Calculated properties

amorphous In-Ga-O with In:Ga = 1:5, Ga atom (bonded to 5 O; 2.79 Å from the defect) at interstitial H (charge -1; as a hydroxyl; nearest metals Ga at 2.3 Å, Ga at 2.8 Å, Ga at 2.8 Å, Ga at 2.8 Å and Ga at 3.2 Å) | r²SCAN (remark: such values missed their lab check; a learned potential made the glass; the structure isn't a minimum in HSE06; metals trap two of the electrons, and in HSE06 such forms are almost never as stable as charge +1) | ⁷¹Ga quadrupole coupling C_Q (eQV_zz/h) -9.9 MHz | quadrupole asymmetry parameter η 0.63
3C-SiC in F-43m, Co on Si's site, net spin 0 μB at charge +1 and 1 μB at charge 0 | DD-r²SCAN (remark: a lower electronic state was found; such barriers missed their lab check, and real ones can be far lower) | non-radiative electron-capture barrier by Marcus theory, starting from charge state +1 0.71 eV | hole capture barrier Eb (classical, CCD, initial charge state q = 0) 0.25 eV | ΔEb for h⁺ capture (Marcus), initial charge state 0 0.27 eV
α-cristobalite SiO2(101) with a surface NH2 density of 4.9 nm⁻², etch step (*O)SiF3 + HCl(g) → *OH + SiClF3(g) (HCl breaking the last Si-O back bond; once the site has reacted with 2 HF), 1.63 nm² cell | r²SCAN+rVV10 (remark: this method missed its lab check on barriers; a higher saddle may lie on the way; the surface is metastable, as it has a lower form) | ETS (relative to separated reactants) 0.84 eV | E(TS) − E(adsorbed products) 0.61 eV
h-BN-like Zn0.67Mg0.33O with 2.08% Si and 2.08% compensating vacancies on the cation sublattice, constrained to be planar, stress-free, one quasi-random Zn30Mg16SiO48 cell | r²SCAN (remark: not checked against measurements) | cell length a 3.450 Å | c-axis lattice parameter 4.326 Å
acid hydrolysis of the Si-C bond of SiF3-CH2Cl by H3O⁺ in water (cluster model of an as-deposited or plasma-treated low-k film), 3 further explicit waters, etchant at 1 mol/L, associative path | ωB97M-V/C-PCM//B3LYP-D4 (remark: this method missed its lab check; probably too high, as the hydronium must stay beside the bond) | Gibbs free energy of the reactant complex relative to the separated reactants at 25 °C 40.8 kJ/mol | free energy of TS1 (Si–O formation with H transfer) relative to the isolated reactants at 25 °C 106.5 kJ/mol | Gibbs free energy change for forming the intermediate adduct from the separated reactants at 25 °C 86.5 kJ/mol | ΔG of TS2 relative to the separated reactants (Si–O formation, Si–C cleavage and H transfer, 25 °C) 194.4 kJ/mol | ΔGPC relative to isolated reactants (T = 25 °C) -46.2 kJ/mol
free-standing (-111) slab of monoclinic (P21/c) ZrO2 with 6 cation layers, 2×1 cell, bare, doped with 2 La for Zr and 1 O vacancy per 89 Å² cell, dopants in the outermost cation layer | one-shot HSE06 on r²SCAN+rVV10 orbitals and geometries (remark: not checked against measurements; the k-mesh can miss a band edge) | depth of the valence band maximum below the vacuum level of the face near the dopants 6.85 eV | ionisation energy of the far face 7.60 eV | electron affinity of the surface near the dopants 1.77 eV | electron affinity (EA) at the face farther from the dopants 2.52 eV | computed band gap (counting any surface states) 5.1 eV
dissociation of adsorbed AlH(CH3)2 into adsorbed AlH(CH3) and CH3 on the Al/Ir-terminated IrAl(110) surface already bearing 7.8 CH3 per nm², 1.02 nm² cell | rev-vdW-DF2 (remark: this method missed its lab check on clean surfaces' barriers; the surface itself rearranges; the layer rearranges into a higher form than its reference, and a lower one may exist; the saddle has no imaginary mode on a rigid slab) | activation energy of the reverse reaction from the separately adsorbed products 1.34 eV
Y on a Hf site at the (110) twin boundary of monoclinic HfO2, charge -1, one solute atom per 1.15 nm² | GGA-PBEsol (remark: not checked against measurements; no finite-size charge correction) | energy change on moving the solute from a substitutional site in bulk HfO2 to the most stable segregation site -0.54 eV
cubic Mo in Im-3m, no. 229, random substitution of molybdenum by zinc, 6.0 per 100 lattice sites | GGA-PBEsol | calculated density 10.3 g/cc | relative volume difference from the pristine crystal with the same number of sites (uncertain by 0.5 percentage points or more) -0.6 %
amorphous Ga-Zn oxide (Ga:Zn = 1:2), O atom (bonded to 1 Ga and 2 Zn; 2.88 Å from the defect) at an O vacancy holding one H (charge -1; as H on metal; the missing O was bonded to 3 Ga; nearest metals Ga at 1.5 Å, Ga at 1.9 Å, Ga at 2.0 Å, Zn at 2.5 Å and Zn at 3.4 Å) | r²SCAN (remark: such values missed their lab check; a learned potential made the glass; it may ionize in a larger cell; metals trap two of the electrons, and in HSE06 such forms are almost never as stable as charge +1) | oxygen-17 quadrupolar coupling C_Q 3.90 MHz | quadrupole asymmetry parameter η 0.81
Cu(100) clean surface, reaction Ti(NMe2)4 → Ti(NMe2)3* + NMe2* (dissociative adsorption), 1.01 nm² cell | r²SCAN+rVV10 (remark: crowded by its periodic images) | QTAIM (Bader) charge of the reacting Cu atom at the transition state 0.09 e | QTAIM (Bader) charge of the reacting Ti atom at the transition state 1.91 e | QTAIM (Bader) charge of the reacting N atom at the transition state -1.15 e
HCHO* → HCO* + H* on Ru(0001) precovered with 0.6 cymene nm⁻², 1.59 nm² cell, cymene: p-cymene | optB88-vdW//rev-vdW-DF2 (remark: the same calculation in rev-vdW-DF2 missed its lab check on clean surfaces' barriers; the clean surface's cell may differ in width) | transition-state destabilization relative to the clean surface, both energies referenced to the gas (positive = less stable) -0.09 eV
SiO2 layer on Si(001), Si dangling bond (backed by three Si, a centre of the Pb family) near the interface, 0.9 Å into the Si from interface 1, total charge 0, reaction: Si-F + H2O → Si-OH + HF | HISS (remark: one path at one site in one model; not checked against measurements) | transition-state energy ETS referenced to the isolated neutral passivated dangling bond and H2O(g) 1.39 eV
amorphous In-Zn-O with In:Zn = 1:1, In atom (neighbours O at 2.05, 2.13 and 2.21 Å; nearest metal Zn at 2.95 Å; 2.86 Å from the defect) with the most spin in its sphere at an O vacancy holding one H (charge 0; as H on metal; the missing O was bonded to 2 In and 1 Zn; nearest metals Zn at 1.9 Å, In at 2.1 Å, In at 2.9 Å, In at 3.2 Å and In at 3.4 Å) | LAK on r²SCAN geometries (remark: not checked against measurements; a learned potential made the glass; it may ionize in a larger cell; the isotropic part lacks core polarization; this form is never the stable one in HSE06) | isotropic part of the ¹¹⁵In hyperfine tensor 7878 MHz | smallest-magnitude principal value of the ¹¹⁵In hyperfine tensor 7775 MHz | intermediate-magnitude principal value of the ¹¹⁵In hyperfine tensor 7778 MHz | A_max(¹¹⁵In) (hyperfine principal value of largest magnitude) 8081 MHz
a-SrTiO3, reaction Ti-O + HCl → Ti-Cl + H-O of one molecule with one Ti-O bond, at one 1.78 Å bond picked for a low product, with the attacked Ti bonded to 4 O, and the leaving O to 1 Ti and 3 Sr at angles of 91°, 107° and 148° to the bond, in the product | r²SCAN+rVV10 (remark: a learned potential made the glass; other bonds change too; the molecule falls apart with no barrier; the attacked bond doesn't fully break) | Ti–O distance for the scissile bond (attacked to departing atom) 1.94 Å | distance of the molecule's chlorine atom from the attacked titanium atom 2.60 Å | interatomic distance between the reacting molecule's Cl and the migrating H 2.53 Å | leaving O–transferred H separation 0.98 Å
hexagonal GaN, As_N–As_N center, net spin 1 μB at charge +1 and 0 μB at charge 0 | r²SCAN | mass-weighted displacement ΔQ between charge states +1 and 0 2.53 amu^½ Å | max. atomic displacement, +1/0 0.14 Å
gas-phase ion-pair formation e⁻ + LaCl3(SMe2) → LaCl3⁻ + Me2S⁺ + e⁻ | CCSD(T)//ωB97X-D3(BJ) (remark: not checked against measurements) | thermodynamic threshold (T = 0 K) 8.23 eV
HfHF adsorbate on the Hf/N-terminated HfN(100) facet | optB88-vdW//rev-vdW-DF2 (remark: the same calculation in rev-vdW-DF2 missed its lab check) | E_form (ref. Hf(s), HF(g)) -2.30 eV
amorphous mixed oxide of indium, gallium and zinc in the atomic proportions 2:1:2, Ga atom (bonded to 4 O; 3.05 Å from the defect) at an O vacancy holding two H (charge 0; as two H on metals; the missing O was bonded to 2 In and 1 Zn; nearest metals Zn at 2.0 Å, In at 2.1 Å, Zn at 2.9 Å, In at 3.1 Å and Zn at 3.4 Å) | r²SCAN (remark: such values missed their lab check; a learned potential made the glass; includes a lasting rearrangement of the glass) | ⁷¹Ga quadrupole coupling C_Q (eQV_zz/h) 11.3 MHz | quadrupole asymmetry parameter η 0.62
β-Si3N4(10-10) with 4.5 NH2 and 4.5 NH per nm², etch step (*N)Si(OH)3 + H2O(g) → *NH + Si(OH)4(g) (H2O breaking the last Si-N back bond, with a neighbouring group of the surface as the proton's relay; once the site has reacted with 2 H2O; the site also has a dative bond to *NH2), 1.32 nm² cell | HSE06-D3(BJ)//r²SCAN+rVV10 | computed pre-reaction bandgap of the thin slab with surface states 4.69 eV | energy of the highest occupied state of the initial slab, referenced to vacuum -5.67 eV | lowest unoccupied orbital energy of the initial slab on the absolute vacuum scale -0.98 eV
Si30B8O72 model of borosilicate glass with four B for every 15 Si, one HF molecule, at one cell's bottleneck, in a ring of 8 Si and 8 O atoms, centred 2.22 Å from the nearest atom of the undisturbed glass, closest contact H to O 1.70 Å | r²SCAN on r²SCAN+rVV10 geometries (remark: not checked against measurements; the glass is a bond-switching model) | permeation barrier (highest point on the lowest-barrier path through the glass, relative to the free gas) 0.13 eV | ETS − E_min for diffusion (TS: highest point of the easiest path through the glass, min: lowest-energy site) 0.62 eV
Si dangling bond back-bonded to three Si atoms near the Al2O3/Si(001) interface, 0.5 Å into the Si from interface 2, the lower (001) face of Si against Al2O3, total charge 0, reaction: Si-H → H in one of that atom's back bonds | HISS (remark: one path at one site in one model; the same calculation in HSE06 missed its lab check) | forward reaction barrier 1.84 eV | activation energy of the reverse reaction 0.33 eV | energy change of the reaction (products minus reactants) 1.51 eV
beta-Ga2O3 in C2/m, Pb on Ga's site, charge 0, spin 1/2, on the Ga site with 6 O at a mean 2.00 Å, about Cs symmetry, nucleus: Ga with 4 O at 1.81 to 1.85 Å, 3.44 Å from the atom with the most spin, mean of 2 alike | DD-PBE0 on HSE06 geometries (remark: this charge is never the stable one; the isotropic part lacks core polarization) | gallium-69 contact hyperfine constant 27.1 MHz | dipolar hyperfine coupling T(⁶⁹Ga) (A∥ = A_iso + 2T) 1.92 MHz
hydroxylated m-ZrO2(-111) (4.5 μ-OH per nm²), band of the Hf-Cl stretch of Cl bonded to Hf (one mode per cell) at the reacting site before the step O-HfCl3* + H2O → O-HfCl2(OH)* + HCl (earlier: HfCl4 binds at O-H and loses Cl as HCl), 1.3 nm² cell | r²SCAN+rVV10 (remark: not checked against measurements; less sure, as it couples to atoms that were held) | absolute IR intensity A per cell (E-field perpendicular to the surface) 12 km/mol
Ni in Fm-3m, Mo on Ni's site next to a vacancy of Ni, in the lowest form on its migration path | GGA-PBEsol | m_loc (solute) -0.2 μB | ΔM_tot (defective minus pristine cell) -5.4 μB
hydroxylated (1-102)-oriented α-Al2O3 slab with 4.1 singly coordinated and 4.1 bridging OH groups per nm², surface O atom (bonded to H and Al, and to Si of the adsorbate; donating an H bond to Cl; 0.2 Å above the adsorbate-free surface's top heavy atom) beside reacted SiH2Cl2 (split into ClH2Si (on O) and Cl (on Al)), coverage 0.82 per nm² | r²SCAN on r²SCAN+rVV10 geometries (remark: other products may be lower) | Bader charge on O in the ground state -1.55 e | q_Bader(O) with the core hole (hole charge included) -0.91 e
AlEt3 adsorbed on a free monolayer of WS2, coverage 0.72 per nm², intact | r²SCAN+rVV10 (remark: not checked against measurements; counts from the monomer, though the vapour can be largely dimers) | adsorption energy (negative if bound) -0.74 eV
cubic WN in Pm-3m, no. 221, Pt_N center, rich limits set by the pure elements or spontaneous vacancies, ignoring other compounds | r²SCAN (remark: not checked against measurements) | dissolution energy of Pt from bulk Pt (W-rich) 3.27 eV | dissolution energy of Pt from bulk Pt (N-rich) 4.23 eV
BAs (F-43m) with 3.12% of the As atoms replaced by Se (1.1×10²¹ cm⁻³), periodic array of neutral dopants, at the undoped r2SCAN lattice, no spin-orbit coupling | TASK on r²SCAN geometries (remark: not checked against measurements) | rms electron–defect scattering matrix element of the dopant multiplied by supercell volume Ω, for q = 0.66 Å⁻¹ at 0.01 eV from the conduction band edge 6 eV Å³
gas-phase ion-pair formation e⁻ + MoCl4(OMe) → MoCl4⁻ + OCH3⁺ (rearranged) + e⁻ | CCSD(T)//ωB97X-D3(BJ) (remark: not checked against measurements; some of this molecule's thresholds have a large triples correction) | thermodynamic threshold (T = 0 K) 6.72 eV
(Ca, Sn)-codoped w-GaN with Ca on 16.7% and Sn on 16.7% of cation sites, stress-free, one quasi-random Ga32Ca8Sn8N48 cell, uniform polarization reversal through the layered hexagonal structure | LDA (remark: not checked against measurements) | ferroelectric switching barrier 301.0 meV per formula unit | end-point energy difference of the switching path (final minus initial) at fixed dopant arrangement -2.3 meV per formula unit | c-axis spontaneous polarization, half the polarization change on switching 121.9 μC/cm²
hexagonal AlTi2C in P63/mmc, no. 194, Ga diffusion by exchange with a vacancy, on Al's site, paired with a vacancy of Al | r²SCAN (remark: not checked against measurements) | vacancy–solute binding energy, positive for attraction 0.08 eV